Computed values

compound	case	functional	remark	core-level Ga 2p binding-energy shift (relative to its element's mean in the defect-free film) [eV]
amorphous indium-gallium oxide (1:5 In:Ga)	Ga atom (neighbours O at 1.85, 1.87 and 1.89 Å; H at 1.56 Å; nearest metal Ga at 3.05 Å; 1.56 Å from the defect) at an O vacancy holding one H (charge -1; as H on metal; the missing O was bonded to 1 In and 2 Ga; nearest metals Ga at 1.7 Å, In at 1.8 Å, Ga at 2.2 Å, Ga at 3.2 Å and Ga at 3.3 Å)	HSE06 ΔSCF on r2SCAN geometries	not checked against measurements; a learned potential made the glass; metals trap two of the electrons, and in HSE06 such forms are almost never as stable as charge +1; without the cell's charged background, about 0.2 eV higher per unit of positive charge	-0.03
amorphous Ga-Zn oxide (Ga:Zn = 5:1)	Ga atom (with a share of the trapped electrons; neighbours O at 1.87, 1.91 and 1.97 Å; nearest metal Ga at 2.40 Å; 1.56 Å from the defect) at an O vacancy holding one H (charge -1; as H on metal; the missing O was bonded to 3 Ga; nearest metals Ga at 1.6 Å, Ga at 1.7 Å, Ga at 2.1 Å, Ga at 3.2 Å and Ga at 3.6 Å)	HSE06 ΔSCF on r2SCAN geometries	not checked against measurements; a learned potential made the glass; metals trap two of the electrons; without the cell's charged background, about 0.2 eV higher per unit of positive charge	-0.29
amorphous Ga<sub>2</sub>O<sub>3</sub>	Ga atom (neighbours O at 1.82, 1.83 and 1.94 Å; H at 1.55 Å; nearest metal Ga at 2.84 Å; 1.55 Å from the defect) at an O vacancy holding two H (charge 0; as two H on metals; the missing O was bonded to 3 Ga; nearest metals Ga at 1.7 Å, Ga at 2.1 Å, Ga at 2.9 Å, Ga at 3.2 Å and Ga at 3.5 Å)	LAK ΔSCF on r2SCAN geometries	not checked against measurements; a learned potential made the glass	-0.84
In-Ga-Zn oxide (amorphous, 1:4:1 metal atomic ratio)	Ga atom (neighbours O at 1.80, 1.83 and 1.93 Å; H at 1.62 Å; nearest metal Ga at 3.08 Å; 1.62 Å from the defect) at an O vacancy holding one H (charge +1; as H on metal; the missing O was bonded to 1 In, 2 Ga and 1 Zn; nearest metals Ga at 1.8 Å, Zn at 2.1 Å, Ga at 2.3 Å, In at 2.4 Å and Ga at 3.5 Å)	HSE06 ΔSCF on r2SCAN geometries	not checked against measurements; a learned potential made the glass; without the cell's charged background, about 0.2 eV higher per unit of positive charge	0.24